DFT results

Q: What does ωB97M-V/C-PCM//B3LYP-D4 give for the aqueous cleavage of the Si-Si bond of Si(OH)-Si at a corner of a ten-atom cage cut from silicon and capped with H, as on a (111) face (a cluster model of silicon) by HF (3 further explicit waters, etchant at 1 mol/L, associative path) (remark: this method missed its lab check)?
A: The ΔG of the reactant complex vs. separated reactants (25 °C) is 21.1 kJ/mol, the free energy of intermediate 1 (adduct) at 25 °C with respect to the separated reactants is 72.0 kJ/mol, the ΔG(IM2) relative to isolated reactants (bond cleaved, new group on central atom, T = 25 °C) is 94.3 kJ/mol, the ΔG(TS3, 2 H transfers) vs. separated reactants at 25 °C is 93.7 kJ/mol and the ΔG of the product complex vs. separated reactants (25 °C) is -65.1 kJ/mol.

Q: What does r²SCAN-D4/SMD//B3LYP-D4 give for the wet-etch step in which aqueous OH⁻ breaks the Si-N bond of the SiCN cluster model Si(CH3)(OH)2-NHSiH3 (3 further explicit waters, etchant at 1 mol/L, associative path) (remark: this method missed its lab check)?
A: The ΔG of the reactant complex vs. separated reactants (25 °C) is 0.3 kJ/mol, the ΔG‡(TS1) vs. separated reactants (Si–O formation, 25 °C) is 50.8 kJ/mol, the ΔGIM relative to the sum of the isolated reactants (adduct intermediate, T = 25 °C) is 38.3 kJ/mol, the ΔG‡ of the second TS (Si–N scission with H transfer, 25 °C) measured from the separated reactants is 57.0 kJ/mol and the ΔG of the product complex vs. separated reactants (25 °C) is -39.4 kJ/mol.

Q: What does ωB97M-V/SMD//B3LYP-D4 give for the wet-etch step in which aqueous HF2⁻ breaks the Y-O bond of the Y2O3 cluster model Y(OH)2(H2O)-OY(OH)2(H2O) (3 further explicit waters, etchant at 1 mol/L, a path on which the metal first binds the new group) (remark: this method missed its lab check; includes the metal's uptake of water; the metal may hold too few waters; forms with a further bridge, which can be much lower, were left out)?
A: The ΔG of the reactant complex vs. separated reactants (25 °C) is -61.3 kJ/mol, the ΔG‡(TS1) vs. separated reactants (Y–F formation, 25 °C) is -45.2 kJ/mol, the free energy of intermediate 1 (bond not yet cleaved, new ligand other than water bound to the metal) at 25 °C with respect to the separated reactants is -109.5 kJ/mol, the Gibbs energy of the Y–F bond-forming transition state (TS2) at 25 °C measured from the reactants at infinite separation is -69.2 kJ/mol, the ΔG of the second intermediate vs. separated reactants (bond intact, new ligand other than H2O on the metal, 25 °C) is -129.7 kJ/mol and the free energy at 25 °C of the third activated complex (cleavage of the Y-O bond) with the separated reactants taken as zero is -84.9 kJ/mol.

Task: estimate the ωB97M-V/SMD//B3LYP-D4 result for the aqueous cleavage of the Si-O bond of Si(OH)2F-OSiH3 (a cluster model of SiO2) by acid hydrolysis with H3O⁺ (6 further explicit waters, etchant at 1 mol/L, associative path) (remark: this method missed its lab check; probably too high, as the hydronium must stay beside the bond).
Answer: ΔG of the reactant complex vs. separated reactants (25 °C) 19.4 kJ/mol, ΔG‡(TS1) vs. separated reactants (Si–O formation, 25 °C) 52.0 kJ/mol, free energy of intermediate 1 (adduct) at 25 °C with respect to the separated reactants 39.4 kJ/mol, ΔG(IM2) relative to isolated reactants (adduct, T = 25 °C) 64.2 kJ/mol, Gibbs free energy of the third intermediate (adduct) relative to the separated reactants at 25 °C 62.9 kJ/mol and ΔG(TS4) vs. separated reactants (Si–O cleavage, 25 °C) 63.0 kJ/mol

Task: estimate the ωB97M-V/SMD//B3LYP-D4 result for the aqueous cleavage of the Si-O bond of SiF3-OH by OH⁻ (3 further explicit waters, etchant at 1 mol/L, associative path) (remark: this method missed its lab check).
Answer: ΔG of the reactant complex vs. separated reactants (25 °C) -48.4 kJ/mol, Gibbs free energy of the first transition state (Si-O bond formation and 2 H transfers) relative to the separated reactants at 25 °C -2.4 kJ/mol, free energy of intermediate 1 (adduct) at 25 °C with respect to the separated reactants -78.0 kJ/mol, Gibbs energy of the Si–O bond-forming transition state (TS2) at 25 °C measured from the reactants at infinite separation -41.8 kJ/mol, ΔG(IM2) relative to isolated reactants (adduct, T = 25 °C) -44.5 kJ/mol and ΔG(TS3, 2 H transfers) vs. separated reactants at 25 °C -10.1 kJ/mol

Task: estimate the ωB97M-V/C-PCM//B3LYP-D4 result for Si–O bond cleavage in Si(OH)3-OAs(OH)2 (a cluster model of As-doped oxide) by aqueous H3PO4 (3 further explicit waters, etchant at 1 mol/L, associative path) (remark: this method missed its lab check).
Answer: ΔG of the reactant complex vs. separated reactants (25 °C) 20.7 kJ/mol, ΔG‡(TS1) vs. separated reactants (Si–O formation, 25 °C) 64.0 kJ/mol, free energy of intermediate 1 (adduct) at 25 °C with respect to the separated reactants 49.4 kJ/mol, ΔG(IM2) relative to isolated reactants (adduct, T = 25 °C) 53.3 kJ/mol, free energy at 25 °C of the third activated complex (cleavage of the Si-O bond) with the separated reactants taken as zero 57.0 kJ/mol and ΔG of the product complex vs. separated reactants (25 °C) 8.4 kJ/mol

Task: estimate the ωB97M-V/SMD//B3LYP-D4 result for the aqueous cleavage of the Si-Si bond of SiH-Si under the dimer of a nine-atom cage cut from Si(100) and capped with H (a cluster model of silicon) by OH⁻ (3 further explicit waters, etchant at 1 mol/L, associative path) (remark: this method missed its lab check).
Answer: ΔG of the reactant complex vs. separated reactants (25 °C) 31.3 kJ/mol, ΔG‡(TS1) vs. separated reactants (Si–O formation, 25 °C) 49.3 kJ/mol, free energy of intermediate 1 (adduct) at 25 °C with respect to the separated reactants 30.0 kJ/mol, free energy of the Si–Si cleavage transition state TS2 at 25 °C relative to the reactants at infinite separation 46.4 kJ/mol, ΔG(IM2) relative to isolated reactants (bond cleaved, new group on central atom, T = 25 °C) 26.7 kJ/mol and TS3 free energy referenced to the free reactants (H transfer, 25 °C) 34.9 kJ/mol

Task: estimate the ωB97M-V/C-PCM//B3LYP-D4 result for Ti–N bond cleavage in Ti(OH)3-NHTi(OH)3 (a cluster model of the oxidized titanium nitride surface) by F⁻ in aqueous solution (3 further explicit waters, etchant at 1 mol/L, a path on which the metal first binds the new group) (remark: this method missed its lab check; includes the metal's uptake of water; the metal may hold too few waters; forms with a further bridge, which can be much lower, were left out).
Answer: ΔG of the reactant complex vs. separated reactants (25 °C) -20.3 kJ/mol, ΔG‡(TS1) vs. separated reactants (Ti–F formation, 25 °C) -19.1 kJ/mol, Gibbs free energy change from the separated reactants to the bond-intact intermediate bearing a new non-water ligand on the metal center at 25 °C -52.9 kJ/mol, Gibbs free energy change ΔG on going from the separated reactants to the second TS (Ti–N scission) at 25 °C -46.4 kJ/mol and ΔG of the product complex vs. separated reactants (25 °C) -90.9 kJ/mol

Task: estimate the PBE0-D3(BJ)/SMD//B3LYP-D4 result for Si-H bond breaking by aqueous OH⁻ etchant on silicon (SiH2(SiH3)-H cluster model) (3 further explicit waters, etchant at 1 mol/L, associative path) (remark: this method missed its lab check).
Answer: ΔG of the reactant complex vs. separated reactants (25 °C) 28.7 kJ/mol, ΔG‡(TS1) vs. separated reactants (Si–O formation, 25 °C) 52.5 kJ/mol, free energy of intermediate 1 (adduct) at 25 °C with respect to the separated reactants 40.2 kJ/mol, Gibbs free energy change ΔG on going from the separated reactants to the second TS (Si–H scission) at 25 °C 63.3 kJ/mol, ΔG(IM2) relative to isolated reactants (bond cleaved, new group on central atom, T = 25 °C) 49.7 kJ/mol and ΔG of the product complex vs. separated reactants (25 °C) -51.6 kJ/mol

Q: What does ωB97M-V/SMD//B3LYP-D4 give for the aqueous cleavage of the Si-O bond of SiF2-O in the ring SiF2O(SiH2O)3 (a cluster model of SiO2) by HF2⁻ (3 further explicit waters, etchant at 1 mol/L, associative path) (remark: this method missed its lab check)?
A: The ΔG of the reactant complex vs. separated reactants (25 °C) is 13.5 kJ/mol, the ΔG‡(TS1) vs. separated reactants (Si–F formation, 25 °C) is 21.6 kJ/mol, the free energy of intermediate 1 (adduct) at 25 °C with respect to the separated reactants is -9.6 kJ/mol, the TS2 free energy at 25 °C referenced to infinitely separated reactants (Si-F bond forming, 2 H transfers) is 14.5 kJ/mol, the ΔG(IM2) relative to isolated reactants (adduct, T = 25 °C) is -7.8 kJ/mol and the Gibbs free energy of the third intermediate (adduct) relative to the separated reactants at 25 °C is -14.6 kJ/mol.

Q: What does PBE0-D3(BJ)/SMD//B3LYP-D4 give for Si–H bond cleavage by H2O in the Si(GeH3)2(OH)–H cluster model of SiGe in aqueous solution (3 further explicit waters, in pure water, associative path) (remark: this method missed its lab check)?
A: The ΔG of the reactant complex vs. separated reactants (25 °C) is 7.1 kJ/mol, the ΔGIM relative to the sum of the isolated reactants (adduct intermediate, T = 25 °C) is 82.8 kJ/mol, the free energy of the second transition state (Si–H bond breaking and hydrogen transfer) with respect to the isolated reactants at 25 °C is 92.1 kJ/mol and the ΔG of the product complex vs. separated reactants (25 °C) is -56.6 kJ/mol.

Q: What does LC-ωPBE-D3(BJ)/SMD//B3LYP-D4 give for the aqueous oxidation of the Si-Si bond of SiHF2-SiH3 (a cluster model of silicon) by HO2⁻ (3 further explicit waters, etchant at 1 mol/L, multistep oxidation) (remark: this method missed its lab check)?
A: The ΔG of the reactant complex vs. separated reactants (25 °C) is 19.9 kJ/mol, the free energy of intermediate 1 (adduct) at 25 °C with respect to the separated reactants is 6.5 kJ/mol, the Gibbs energy of the second transition state relative to the separated reactants (Si-O forms and Si-O breaks, 25 °C) is 24.6 kJ/mol, the Gibbs energy of the second intermediate relative to the separated reactants (with the bond whole, 25 °C) is 9.9 kJ/mol, the Gibbs free energy of the third intermediate (adduct) relative to the separated reactants at 25 °C is -44.5 kJ/mol and the Gibbs energy of the fourth transition state relative to the separated reactants (Si-O forms, Si-Si breaks and O-O breaks, 25 °C) is 7.7 kJ/mol.

Q: What does PBE0-D3(BJ)/SMD//B3LYP-D4 give for the aqueous cleavage of the Si-Si bond of Si(OH)3-SiH3 (a cluster model of silicon) by OH⁻ (1 further explicit water, etchant at 1 mol/L, associative path) (remark: this method missed its lab check; with so few waters the separated reactants lie too high, so the etchant seems too reactive)?
A: The ΔG of the reactant complex vs. separated reactants (25 °C) is -33.1 kJ/mol, the Gibbs free energy difference ΔG at 25 °C of transition state 1 (Si-O formation accompanied by H transfer) with respect to the sum of the isolated reactants is 17.9 kJ/mol, the free energy of intermediate 1 (adduct) at 25 °C with respect to the separated reactants is -12.2 kJ/mol, the free energy of the Si–Si cleavage transition state TS2 at 25 °C relative to the reactants at infinite separation is -11.3 kJ/mol, the ΔG(IM2) relative to isolated reactants (bond cleaved, new group on central atom, T = 25 °C) is -50.6 kJ/mol and the TS3 free energy referenced to the free reactants (H transfer, 25 °C) is -37.2 kJ/mol.

Q: What does LC-ωPBE-D3(BJ)/SMD//B3LYP-D4 give for cleavage of the Si–O bond of Si(CH3)3–OSiH3, a molecular model of a low-κ organosilicate dielectric, by a pair of HF molecules in water (3 further explicit waters, etchant at 1 mol/L, its parts already together, direct path with no adduct) (remark: this method missed its lab check)?
A: The ΔG of the reactant complex vs. separated reactants (25 °C) is 26.4 kJ/mol, the G_rel of the TS (Si–F formation + Si–O scission + 5 H transfers, 25 °C, zero at isolated reactants) is 91.9 kJ/mol and the ΔG of the product complex vs. separated reactants (25 °C) is 21.0 kJ/mol.

Task: estimate the PBE0-D3(BJ)/SMD//B3LYP-D4 result for Si–H bond oxidation in Si(OH)3-H by aqueous peracetic acid (PAA) (3 further explicit waters, etchant at 1 mol/L, multistep oxidation) (remark: this method missed its lab check).
Answer: ΔG of the reactant complex vs. separated reactants (25 °C) 8.2 kJ/mol, free energy of intermediate 1 (adduct) at 25 °C with respect to the separated reactants 60.2 kJ/mol, G(TS2, 2 H transfers) − G(separated reactants) at 25 °C 61.9 kJ/mol, ΔG(IM2) relative to isolated reactants (adduct, T = 25 °C) 43.7 kJ/mol, Gibbs energy of the third transition state relative to the separated reactants (H-O forms, Si-H breaks, O-O breaks and 2 H transfers, 25 °C) 82.3 kJ/mol and ΔG of the product complex vs. separated reactants (25 °C) -439.4 kJ/mol

Task: estimate the ωB97M-V/C-PCM//B3LYP-D4 result for the aqueous cleavage of the In-N bond of In(OH)2(H2O)-NH2 (a cluster model of InN) by H3PO4 (3 further explicit waters, etchant at 1 mol/L, a path on which the metal first binds the new group) (remark: this method missed its lab check; includes the metal's uptake of water; the metal may hold too few waters).
Answer: ΔG of the reactant complex vs. separated reactants (25 °C) -34.1 kJ/mol, ΔG‡(TS1) vs. separated reactants (In–O formation, 25 °C) -35.9 kJ/mol, Gibbs free energy change from the separated reactants to the bond-intact intermediate bearing a new non-water ligand on the metal center at 25 °C -84.4 kJ/mol, Gibbs free energy change ΔG on going from the separated reactants to the second TS (In–N scission) at 25 °C -17.5 kJ/mol and ΔG of the product complex vs. separated reactants (25 °C) -59.6 kJ/mol